DFT results

DFT (PBE) gives the (0001) surface of ScZn3 (space group P63/mmc) (6.6 Å film) a nearest-neighbor distance averaged over all atoms of 2.765 angstrom, a z<sub>max</sub> − z<sub>min</sub> of the slab's atomic positions of 4.524 angstrom and a shortest interatomic distance of 2.713 angstrom.
DFT (PBEsol) predicts that an ordered Zn<sub>0.5</sub>Cd<sub>0.5</sub>Te(110) slab (space group #122) (8.9 Å thick) has a nearest-neighbor distance averaged over all atoms of 2.645 angstrom, a z<sub>max</sub> − z<sub>min</sub> of the slab's atomic positions of 7.336 angstrom and a shortest interatomic distance of 2.580 angstrom.
DFT (PBE) predicts that an Ag(111) slab (7.2 Å thick) has a nearest-neighbor distance averaged over all atoms of 2.918 angstrom, a z<sub>max</sub> − z<sub>min</sub> of the slab's atomic positions of 4.754 angstrom and a shortest interatomic distance of 2.918 angstrom.
DFT (LDA) predicts that an Au(100) slab (space group #139) (8.5 Å thick) has a nearest-neighbor distance averaged over all atoms of 2.774 angstrom, a z<sub>max</sub> − z<sub>min</sub> of the slab's atomic positions of 6.708 angstrom and a shortest interatomic distance of 2.764 angstrom.
DFT (PBEsol) predicts that the (100) surface of cristobalite-type BAsO4 (space group I-4) (4.5 Å film) has a nearest-neighbor distance averaged over all atoms of 1.489 angstrom, a z<sub>max</sub> − z<sub>min</sub> of the slab's atomic positions of 3.051 angstrom and a shortest interatomic distance of 1.414 angstrom.
PBE+D3(BJ) gives an ultrathin sheet of ordered Sb<sub>2</sub>S<sub>1.5</sub>Te<sub>1.5</sub> (space group #8) (number of layers: 3) a nearest-neighbor distance averaged over all atoms of 2.771 angstrom, a vertical height h between the lowest and highest atoms of 26.72 angstrom and a mean interlayer spacing ⟨d⟩ of 9.702 angstrom.
DFT (PBEsol) predicts that a thin film exposing the (10-11) face of TiO (ca. 7 Å thick, outermost oxygen exchanged for selenium) has a nearest-neighbor distance averaged over all atoms of 2.024 angstrom, a vertical height h between the lowest and highest atoms of 8.266 angstrom and a shortest interatomic distance between a substituted site and the remainder of the film of 2.423 angstrom.
DFT (PBEsol) gives an ordered Zr<sub>0.5</sub>Ti<sub>0.5</sub>O<sub>2</sub>(001) slab (space group #12) (7.2 Å thick) a nearest-neighbor distance averaged over all atoms of 1.925 angstrom, a z<sub>max</sub> − z<sub>min</sub> of the slab's atomic positions of 7.184 angstrom and a shortest interatomic distance of 1.850 angstrom.
DFT (r2SCAN) predicts that a CsNC(010) slab (space group #38) (8.6 Å thick) has a nearest-neighbor distance averaged over all atoms of 1.865 angstrom, a z<sub>max</sub> − z<sub>min</sub> of the slab's atomic positions of 5.914 angstrom and a shortest interatomic distance of 1.170 angstrom.
DFT (PBE) gives the (100) surface of PbMgO2 (space group P4/nmm) (6.4 Å film) a nearest-neighbor distance averaged over all atoms of 2.073 angstrom, a z<sub>max</sub> − z<sub>min</sub> of the slab's atomic positions of 5.621 angstrom and a shortest interatomic distance of 1.893 angstrom.
DFT (PBEsol) gives an Al<sub>2</sub>O<sub>3</sub>(11-20) slab (space group #148) (9.6 Å thick) a nearest-neighbor distance averaged over all atoms of 1.814 angstrom, a z<sub>max</sub> − z<sub>min</sub> of the slab's atomic positions of 9.085 angstrom and a shortest interatomic distance of 1.709 angstrom.
DFT (PBE) gives a KScSTe(11-20) slab (space group #160) (6.1 Å thick) a nearest-neighbor distance averaged over all atoms of 2.733 angstrom, a z<sub>max</sub> − z<sub>min</sub> of the slab's atomic positions of 5.111 angstrom and a shortest interatomic distance of 2.430 angstrom.
DFT (PBEsol) gives the (100) surface of W2Co2CSe (space group Pmn21) (7.6 Å film) a nearest-neighbor distance averaged over all atoms of 2.089 angstrom, a z<sub>max</sub> − z<sub>min</sub> of the slab's atomic positions of 6.955 angstrom and a shortest interatomic distance of 1.850 angstrom.
DFT (PBE) gives a TaWMo<sub>2</sub>(110) slab (space group #225) (9.1 Å thick) a nearest-neighbor distance averaged over all atoms of 2.691 angstrom, a z<sub>max</sub> − z<sub>min</sub> of the slab's atomic positions of 6.709 angstrom and a shortest interatomic distance of 2.644 angstrom.
DFT (PBE) predicts that an ordered Ge<sub>0.5</sub>Si<sub>0.5</sub>O<sub>2</sub>(110) slab (space group #20) (15.2 Å thick) has a nearest-neighbor distance averaged over all atoms of 1.664 angstrom, a z<sub>max</sub> − z<sub>min</sub> of the slab's atomic positions of 14.08 angstrom and a shortest interatomic distance of 1.621 angstrom.
r²SCAN+D3(BJ) predicts that a sheet of HgPSe3 (space group C2/c) (2 layers) has a nearest-neighbor distance averaged over all atoms of 2.265 angstrom, a vertical height h between the lowest and highest atoms of 11.13 angstrom and a mean interlayer spacing ⟨d⟩ of 6.798 angstrom.
DFT (PBEsol) gives a SrSnP(100) slab (space group #129) (10.8 Å thick) a nearest-neighbor distance averaged over all atoms of 2.631 angstrom, a z<sub>max</sub> − z<sub>min</sub> of the slab's atomic positions of 8.599 angstrom and a shortest interatomic distance of 2.409 angstrom.
DFT (PBE) gives the (10-11) surface of MgAl4 (space group R-3m) (5.0 Å film) a nearest-neighbor distance averaged over all atoms of 2.670 angstrom, a z<sub>max</sub> − z<sub>min</sub> of the slab's atomic positions of 4.018 angstrom and a shortest interatomic distance of 2.601 angstrom.
DFT (PBEsol) gives a Ge<sub>2</sub>Sb<sub>2</sub>Te<sub>5</sub>(010) slab (space group #8) (12.0 Å thick) a nearest-neighbor distance averaged over all atoms of 2.801 angstrom, a z<sub>max</sub> − z<sub>min</sub> of the slab's atomic positions of 9.554 angstrom and a shortest interatomic distance of 2.737 angstrom.
DFT (PBEsol) predicts that the (0001) surface of WPb2 (space group P6222) (10.1 Å film) has a nearest-neighbor distance averaged over all atoms of 2.833 angstrom, a z<sub>max</sub> − z<sub>min</sub> of the slab's atomic positions of 8.061 angstrom and a shortest interatomic distance of 2.703 angstrom.
DFT (PBEsol) predicts that a L12 Fe<sub>3</sub>Pd(111) slab (space group #221) (8.5 Å thick) has a nearest-neighbor distance averaged over all atoms of 2.540 angstrom, a z<sub>max</sub> − z<sub>min</sub> of the slab's atomic positions of 6.402 angstrom and a shortest interatomic distance of 2.516 angstrom.
DFT (r2SCAN) predicts that an ordered ZnS<sub>0.8</sub>Se<sub>0.2</sub>(100) slab (space group #44) (7.7 Å thick) has a nearest-neighbor distance averaged over all atoms of 2.288 angstrom, a z<sub>max</sub> − z<sub>min</sub> of the slab's atomic positions of 6.385 angstrom and a shortest interatomic distance of 2.257 angstrom.
PBE+D3(BJ) predicts that an ultrathin sheet of ordered Sb<sub>2</sub>Se<sub>1.5</sub>Te<sub>1.5</sub> (space group #6) (1 ML) has a nearest-neighbor distance averaged over all atoms of 2.873 angstrom, a vertical height h between the lowest and highest atoms of 7.375 angstrom, a lattice parameter a of 4.119 angstrom and a b of 7.133 angstrom.
DFT (PBE) predicts that the (100) surface of Pb3Se2Te (space group Immm) (8.9 Å film) has a nearest-neighbor distance averaged over all atoms of 2.924 angstrom, a z<sub>max</sub> − z<sub>min</sub> of the slab's atomic positions of 7.057 angstrom and a shortest interatomic distance of 2.876 angstrom.